Calculated properties

Formula  Space group  Case  Method  Remark  Result
CdZnS2  P3m1  -1% uniaxial strain along [0001]  DFT (PBEsol)  -  mean atomic volume 21.7 A^3/atom
CdZn2Te3  P3m1  -  DFT-LDA  -  c33 93.81 GPa; c44 18.58 GPa; ν (Hill average) 0.316; polycrystalline longitudinal elastic wave velocity vl 3.669 km s⁻¹; polycrystalline shear wave velocity 1.903 km s⁻¹; θD from elastic constants 205.7 K
TaV2MoCN3  P3m1, No. 156  -1.2% biaxial strain in the (0001) plane  MACE-MPA-0 (machine-learned potential)  -  E_strained − E_unstrained 5.555 meV/atom; ⟨σ∥⟩ (tension positive) -7.707 GPa
PbZrO3  Amm2, No. 38  -  DFT (PBE)  -  longest Pb–neighbour distance in the first coordination sphere 2.673 angstrom
Sb  R-3m  started as P21/m  PBE+D3(BJ)  doubtful  density of states within about 0.4 eV of the Fermi energy 0.424 states/eV per atom; ΔE (vs. Pm-3m phase) 9.43 meV/atom
Ga4P2AsSb  Amm2, No. 38  -  DFT (PBE)  without LO-TO splitting  top zone-centre optical mode 329 cm-1
NbMoN2  Pmma, No. 51  -  DFT (PBE)  -  calculated band-gap energy 0.00 eV
LiSbHf2O6  I-42m, No. 121  at 4 GPa  HSE06@PBE  -  calculated smallest valence-to-conduction band gap at the same k-point 2.730 eV